Calculated properties

formula, space group, method, result
Hf4RhAg, P4/mmm, r²SCAN, L* 79; CIELAB a* -3; yellowness (b*) 4; C* (CIELAB color) 5
IrAuSn2, P-3m1, r²SCAN, bulk resistivity times mean free path along the axis where the product is largest 23.3 ×10⁻¹⁶ Ω m²
SnBSe3, P1, r²SCAN+rVV10, bulk modulus B0 24 GPa
Ta4NiSi, I422, r²SCAN, reflectivity (450 nm) 50 %; reflectivity (550 nm) 48 %; reflectivity (633 nm) 51 %; reflectivity (650 nm) 52 %
RbSbS2, P-1, r²SCAN+rVV10, formation energy -0.87 eV atom⁻¹
Sr2MgCu4Sn3, P-4m2, r²SCAN, bulk resistivity times mean free path along the axis where the product is largest 19.3 ×10⁻¹⁶ Ω m²
MgAl11, P6/mmm, r²SCAN, C_abs/V of a small sphere in water (400–700 nm) 2.2 μm²/μm³; C_abs/V of a small sphere in water (700–1350 nm) 0.59 μm²/μm³
Rb2YP2S7, C2, r²SCAN+rVV10 shifted to the HSE06 gap, "refractive index at 589 nm for light polarized at 28° to a 2.16; refractive index nb at 589 nm 2.24; refractive index (589 nm, 47° from c) 2.29"
Y2Pd3AuSn4, P-4m2, r²SCAN, total DOS at the Fermi energy calculated with SOC 0.40 per eV per atom
La2YInO6, P21/c, r²SCAN, average volume per atom 14.7 Å^3/atom
NbCuAl, Amm2, r²SCAN, calculated bandgap energy 0.00 eV
lanthanum(III) formate, R3m, r²SCAN, formation energy -1.56 eV atom⁻¹